According to r2SCAN + T-matrix and Boltzmann transport, Ce on a lattice site (Ce_{C}) in cubic diamond (C) (charge-neutral) (remark: this method missed its lab check) has a threshold defect concentration (lowering the lattice thermal conductivity at 300 K by 10%) of 1.2e+18 cm⁻³ and a threshold defect concentration (lowering the lattice thermal conductivity at 300 K by 50%) of 1.5e+19 cm⁻³. At the PBEsol (partly with r2SCAN force constants) + T-matrix and Boltzmann transport level, Pt on C's site in 4H-SiC in P63mc (4H polytype, quasi-cubic (k) C site, neutral, averaged over directions) (remark: the same calculation in r2SCAN missed its lab check; from a small supercell, whose images affect the defect strongly) shows a threshold defect concentration (lowering the lattice thermal conductivity at 300 K by 10%) of 1.1e+18 cm⁻³ and a threshold defect concentration (lowering the lattice thermal conductivity at 300 K by 50%) of 2.1e+19 cm⁻³. At the HSE06 (partly with r2SCAN force constants) + T-matrix and Boltzmann transport level, In on Mg's site in MgO in Fm-3m (charge +1, no free-carrier scattering) (remark: the same calculation in r2SCAN missed its lab check on dopants that give free carriers; the defect's scattering is probably a little low) shows a threshold defect concentration (lowering the lattice thermal conductivity at 300 K by 10%) of 2.5e+19 cm⁻³ and a threshold defect concentration (lowering the lattice thermal conductivity at 300 K by 50%) of 4.2e+20 cm⁻³. According to PBEsol (partly with r2SCAN force constants) + T-matrix and Boltzmann transport, N in an interstitial position (N_{i}) in alpha-Al2O3 (defects of charge -3, no scattering by free electrons or holes, mean over crystal directions) (remark: the same calculation in r2SCAN missed its lab check on dopants that give free carriers; the defect's scattering is probably a little low) has a threshold defect concentration (lowering the lattice thermal conductivity at 300 K by 10%) of 2.5e+19 cm⁻³ and a threshold defect concentration (lowering the lattice thermal conductivity at 300 K by 50%) of 4.7e+20 cm⁻³. According to r2SCAN + T-matrix and Boltzmann transport, Ga-site As (As_{Ga}) in β-Ga2O3 in C2/m, No. 12 (neutral defect on the octahedrally coordinated Ga site, orientation-averaged) (remark: this method missed its lab check) has a threshold defect concentration (lowering the lattice thermal conductivity at 300 K by 10%) of 8.3e+19 cm⁻³. At the PBEsol (partly with r2SCAN force constants) + T-matrix and Boltzmann transport level, Al-site In (In_{Al}) in 2H-AlN (uncharged defects, mean over crystal directions) (remark: the same calculation in r2SCAN missed its lab check) shows a threshold defect concentration (lowering the lattice thermal conductivity at 300 K by 10%) of 2.6e+18 cm⁻³ and a threshold defect concentration (lowering the lattice thermal conductivity at 300 K by 50%) of 5.9e+19 cm⁻³. According to PBEsol (partly with r2SCAN force constants) + T-matrix and Boltzmann transport, Au on Ga's site in wurtzite GaN in P63mc (charge +1, 3 unpaired electrons, no free-carrier scattering, averaged over directions) (remark: the same calculation in r2SCAN missed its lab check on dopants that give free carriers; the defect's scattering is probably a little low; leaves out scattering by the defect's spin or reorientation; from a small supercell, whose images affect the defect strongly) has a threshold defect concentration (lowering the lattice thermal conductivity at 300 K by 10%) of 2.1e+18 cm⁻³ and a threshold defect concentration (lowering the lattice thermal conductivity at 300 K by 50%) of 5.1e+19 cm⁻³. According to HSE06 (partly with r2SCAN force constants) + T-matrix and Boltzmann transport, vanadium on a lattice site in Si-I (net charge: -1, unpaired electrons: 2, free-carrier scattering omitted) (remark: the same calculation in r2SCAN missed its lab check on dopants that give free carriers; leaves out scattering by the defect's spin or reorientation; from a small supercell, whose images affect the defect strongly) has a threshold defect concentration (lowering the lattice thermal conductivity at 300 K by 10%) of 4.7e+18 cm⁻³ and a threshold defect concentration (lowering the lattice thermal conductivity at 300 K by 50%) of 1e+20 cm⁻³.